* Si (elemental silicon), aluminum substitutional paired with a gold substitutional (Al<sub>Si</sub>–Au<sub>Si</sub>), charge -1, spin 1/2, about Cs symmetry, nucleus: Si with 4 Si at 2.32 to 2.36 Å, 4.7 Å from the atom with the most spin, mean of 2 alike: HSE (remark: the isotropic part lacks core polarization) ²⁹Si HFC A<sub>xx</sub> (principal value of smallest magnitude) -9.77 MHz, intermediate-magnitude principal value of the ²⁹Si hyperfine tensor -9.83 MHz, silicon-29 hyperfine interaction along the principal axis of strongest coupling -17.5 MHz